{"compound": "H adatom on Ir(111) already carrying 5.6 CO species/nm²", "system": "supercell area of 1.61 nm²", "method": "rev-vdW-DF2", "shortest interfacial H–Ir bond, adsorbate H to surface Ir [Å]": 1.60}
{"compound": "near-interfacial H_i defect in an a-HfO2/a-InGaZnO4 stack", "system": "on the a-HfO2 side, 1.7 Å from interface 1, bonds to O: 1 at charge +1, 1 at charge -1", "method": "DFT (r2SCAN)", "remark": "one site in one model; shallow levels aren't counted", "stable defect charge from VBM to CBM of amorphous InGaZnO4 [e]": 1}
{"compound": "clean (0001) surface of ruthenium", "system": "C atom (in C9H10O3Ru; bonded to O and Ru, and to 3 Ru of the surface) of reacted tricarbonyl(2,3-dimethylbutadiene)ruthenium (split into C8H10O2Ru (on Ru) and CO (on Ru)), surface coverage 0.99 nm⁻²", "method": "RPBE ΔSCF on r²SCAN+rVV10 geometries", "remark": "its lab check passed, but had no case like this; other products may be lower", "binding energy E_b of the carbon 1s level with respect to the Fermi energy after calibration to one experimental line [eV]": 285.14}
{"compound": "InP (F-43m) with S on 3.12% of the P sites (6.1×10²⁰ cm⁻³)", "system": "periodic array of neutral dopants, at the undoped r2SCAN+rVV10 lattice, no spin-orbit coupling", "method": "LAK on r²SCAN geometries", "remark": "the same calculation in HSE06 missed its lab check", "theoretical ΔE_g (undoped host, same electron density, jellium background) [eV]": -0.005}
{"compound": "α-cristobalite SiO2(101) with 4.9 Cl per nm²", "system": "reaction SiMe3(NMe2) → SiMe3* + NMe2* (opening one of the surface's Si-O bonds; SiMe3(NMe2) = (dimethylamino)trimethylsilane), 1.63 nm² cell", "method": "r²SCAN+rVV10", "remark": "this method missed its lab check on barriers", "reaction barrier from the adsorbed state [eV]": 2.75, "transition-state energy referenced to the reactants at infinite separation [eV]": 2.35}
{"compound": "CH3COH/Rh(111)", "method": "rev-vdW-DF2", "remark": "this method missed its lab check", "formation energy w.r.t. CH4(g) + H2O(g) + H2(g) [eV]": 1.50}
{"compound": "gas-phase reaction FeCp2 + HF → FeCpF + CpH", "method": "ωB97M-V//PBE0-D3(BJ)", "remark": "not checked against measurements; unsure, as CCSD(T) disagrees; spin-contaminated; the products need a change of spin; the barrier from the reactants' complex may be much higher", "ΔH^‡ at 298 K for one step, referenced to isolated reactants [kJ/mol]": 160.5, "single-step activation free energy from separated reactants at 298 K and 1 bar [kJ/mol]": 189, "single-step activation free energy from separated reactants at 500 K and 1 bar [kJ/mol]": 210, "single-step activation free energy from separated reactants at 700 K and 1 bar [kJ/mol]": 232}
{"compound": "Pt", "space_group": "Fm-3m", "system": "cleavage on the (110) plane, with a stepped cut in a cell of 2.79 × 7.88 Å", "method": "DFT (r2SCAN)", "remark": "not checked against measurements; a lower, probably false magnetic state was set aside", "relaxed work of separation W_sep for the lowest-energy structure found with r2SCAN (both surfaces combined) [J m⁻²]": 3.80}